Simulation summary

a-SiO2 with a surface OH coverage of 4.1 per nm², inhibitor layer of 3-hexyne (bound by hexyne + H* → C6H11*), supercell area of 1.45 nm²
functional: HSE06-D3(BJ)//r²SCAN+rVV10
remark: r2SCAN+rVV10 missed its lab check on layers' densities and losses; one patch of a glass that a learned potential made; the slab has a lower form; this layer may not form
ΔE_rxn per added molecule, 0 → 0.7 nm⁻²: -1.77 eV
ΔE_rxn per added molecule, 0.7 → 1.4 nm⁻²: -1.58 eV
ΔE_rxn per added molecule, 1.4 → 2.1 nm⁻²: -1.54 eV
ΔE_rxn per added molecule, 2.1 → 2.8 nm⁻²: -1.41 eV
ΔE_rxn per added molecule, 2.8 → 3.4 nm⁻²: -1.22 eV
ΔE_rxn per added molecule, 3.4 → 4.1 nm⁻²: -0.27 eV

bare (100) face of TiN, inhibitor layer of methanethiol (bound by MeSH → CH3S* + ½ H2), supercell area of 1.78 nm²
functional: RPBE//r²SCAN+rVV10
remark: r2SCAN+rVV10 missed its lab check on layers' densities and losses; its electronic state is in doubt
ΔE_rxn per added molecule, 3.9 → 5 nm⁻²: -0.21 eV
ΔE_rxn per added molecule, 5 → 5.6 nm⁻²: 0.16 eV
ΔE_rxn per added molecule, 5.6 → 6.2 nm⁻²: 0.82 eV
ΔE_rxn per added molecule, 6.2 → 6.7 nm⁻²: 1.00 eV